DFT results

loss of one H atom from adsorbed BHCl to the Mo(321) surface, leaving BCl* and H* / harmonic transition-state theory on RPBE//rev-vdW-DF2 / log10 of the forward rate constant in s⁻¹ (200 °C): 10.4 / log10 of the forward rate constant in s⁻¹ (300 °C): 10.9 / log10 of the forward rate constant in s⁻¹ (400 °C): 11.2 / log10 of the backward rate constant in s⁻¹ (300 °C, per site at unit coverages): 4.4
the reaction SiCl3* → SiCl2* + Cl* on Ru(0001) / harmonic transition-state theory on RPBE//rev-vdW-DF2 / log10 of the forward rate constant in s⁻¹ (200 °C): 10.7 / log10 of the forward rate constant in s⁻¹ (300 °C): 11.1 / log10 of the forward rate constant in s⁻¹ (400 °C): 11.4 / log10 of the backward rate constant in s⁻¹ (300 °C, per site at unit coverages): 4.4